## TaNbMoAu (F-43m)
r²SCAN results
D(E) averaged from about 0.2 eV below to about 0.2 eV above E_F: 0.762 states/eV per atom
average band velocity magnitude at E_F: 4.009 10⁵ m/s
unscreened plasma energy averaged over polarisation directions: 4.423 eV
ρ_0λ averaged over transport directions: 10.54 10⁻¹⁶ Ω m²

## TaAgNiCu (I-4m2), fixed TaRhNiCu cell
r²SCAN results
mean nearest-neighbor separation: 2.637 Å
average Ag-site bond length (12 nearest neighbors): 2.657 Å

## Hf2ZrAl3 (Cmmm)
rev-vdW-DF2 results
D(E) averaged from about 0.2 eV below to about 0.2 eV above E_F: 0.721 states/eV per atom

## ordered K0.25Na0.25Li0.5BeP (C2/m)
PBE0 results
calculated band-gap energy: 2.7 eV

## Ti2SnPtSe8 (P2/m)
HSE06+D3(BJ) results
ΔE_f: -0.8 eV per atom

## ordered CuIn0.5Al0.5S2 (I-42m)
HISS results
compression modulus: 80 GPa

## LaZrCo2Pb2 (P-3m1)
vdW-DF-cx results
D(E) averaged from about 0.2 eV below to about 0.2 eV above E_F: 0.638 states/eV per atom

## BaTiP2S8 (P-3)
PET-OMAD-S+D3(BJ) (machine-learned potential) results
cell volume per atom: 20 Å^3/atom

## InGa2Se2 (R3m)
PET-OMat-S (machine-learned potential) results
ΔE_f: -0.3 eV per atom

## Ge3TiO8 (Pmmm)
DD-RSH-CAM results
calculated minimum direct band gap: 4.513 eV

## SrO3 (Aea2)
WC results
electron effective mass m*: 1.27 m0

## ordered BaSi0.5Ge0.5O3 (P21)
GGA-PBEsol results
lowest zone-centre optic mode frequency (negative when imaginary): 35.42 1/cm
average high-frequency dielectric constant: 3.200
polarization-averaged long-wavelength refractive index: 1.789